| Crystal | Symmetry | Method | Elastic Debye temperature θD [K] |
|---|---|---|---|
| Hf3ZrCN3 | Pmmm | HSE06 | 573.2 |
| La2AlCd | P4/mmm | HSE06 | 230.1 |
| HfZrMoPd | P4mm | PBEsol | 292.0 |
| Sr3In4 | Immm | HSE06 | 200.4 |
| InSnSb | P3m1 | HSEsol | 212.4 |
| LiRuCl6 | P-1 | PBEsol | 232.8 |
| ordered MgS0.2Te0.8 | I-4 | HSE06 | 217.0 |
| KAgCdSe2 | P2/c | PBEsol | 126.2 |
| ordered FrBr0.75I0.25 | Cmmm | LC-ωPBE | 85.78 |
| BaSrScSbO6 | F-43m | PBEsol | 557.4 |
| Na2BaSrBi2 | P-4m2 | PBEsol | 142.7 |
| Hf2Ti3VIn2C2 | Fmmm | SevenNet-0 (machine-learned potential) | 322.7 |
| IrAuCu2 | R3m | PBEsol | 298.9 |
| Li2NaAuO | P4/mmm | PBEsol | 290.6 |
| BaTa2O6 | C2/m | PBEsol | 333.4 |
| Ir2CuAgAl4 | C222 | HSE06 | 447.5 |
| TiRuNi2 | P4/mmm | PBEsol | 491.9 |
| Ga4SnO8 | C2/m | PBEsol | 500.6 |
| Cd5S2Se2Te | I-4m2 | PBEsol | 187.9 |
| Sr2Bi3 | Immm | PBEsol | 157.6 |
| Sr5S4Se | C2/m | r2SCAN | 323.6 |
| Cu2CrAlO4 | C2/m | PET-OMat-S (machine-learned potential) | 530.3 |
| ordered Cs0.2Na0.8H | C2/m | PET-MAD-S 1.6 (machine-learned potential) | 307.4 |
| Ca2CN2I2 | C2/m | PBEsol | 178.6 |
| LaCoPt2Al2 | Cccm | PBEsol | 349.3 |
| ScNiAl | P63/mmc | PBEsol | 431.6 |
| BaCaCuAl | R3m | PBEsol | 155.5 |
| LiLa2CuO2Te2 | P-4m2 | PBEsol | 293.1 |
| Ba2Se2S | P-1 | PET-OMat-S (machine-learned potential) | 194.8 |
| Ca4BiTe2I | I4/mmm | PBEsol | 220.0 |
| Rb2CaCl2Br2 | I4/mmm | PBEsol | 173.7 |
| YScCu | I4mm | HSE06 | 322.0 |